First-principles data

Ba3Sr3ZnIn2 (P-62m, No. 189) was studied in r²SCAN, where its mean Bader basin volume V_Bader of Ba equals 37.2 Å^3, its mean Bader basin volume V_Bader of Sr equals 28.1 Å^3, its mean Bader basin volume V_Bader of Zn equals 50.4 Å^3 and its mean Bader basin volume V_Bader of In equals 66.8 Å^3. Within r²SCAN, LuRh3B2 (P6/mmm, No. 191) is found to have a mean Bader basin volume V_Bader of Lu of 13.8 Å^3, a mean Bader basin volume V_Bader of Rh of 16.0 Å^3 and a mean Bader basin volume V_Bader of B of 7.7 Å^3. Within r²SCAN, KAg3Cd(CN)6 (P312, No. 149) is found to have a mean Bader basin volume V_Bader of K of 20.8 Å^3, a mean Bader basin volume V_Bader of Ag of 24.6 Å^3, a mean Bader basin volume V_Bader of Cd of 14.8 Å^3, a mean Bader basin volume V_Bader of C of 13.6 Å^3 and a mean Bader basin volume V_Bader of N of 21.2 Å^3. Sr6Mg3Zn (P2_1/m, No. 11) was studied in r²SCAN, where its mean Bader basin volume V_Bader of Sr equals 28.3 Å^3, its mean Bader basin volume V_Bader of Mg equals 55.5 Å^3 and its mean Bader basin volume V_Bader of Zn equals 52.7 Å^3.